Computed values

1. lithium potassium sulfate (KLiSO4) [P31c], p-type conduction: HSE06 + spin-orbit coupling Seebeck coefficient S at T = 600 K and doping concentration 1e+18 cm⁻³ 824 μV K⁻¹, Seebeck coefficient S at T = 600 K and doping concentration 1e+19 cm⁻³ 625 μV K⁻¹, Seebeck coefficient S at T = 600 K and doping concentration 1e+20 cm⁻³ 427 μV K⁻¹, Seebeck coefficient S at T = 600 K and doping concentration 1e+21 cm⁻³ 229 μV K⁻¹
2. Cu2CdSiTeSe3 [Cm], electrons: HSE06 + spin-orbit coupling Seebeck coefficient S at T = 600 K and doping concentration 1e+18 cm⁻³ -340 μV K⁻¹, Seebeck coefficient S at T = 600 K and doping concentration 1e+19 cm⁻³ -164 μV K⁻¹, Seebeck coefficient S at T = 600 K and doping concentration 1e+20 cm⁻³ -80 μV K⁻¹